- PtRuMn<sub>2</sub>P<sub>2</sub> [No. 31]: optB88-vdW magnetic moment per atom 1.0 Bohr magnetons per atom
- KMgSb [P4/nmm]: GW (G0W0@PBE) calculated lowest direct bandgap 1.834 eV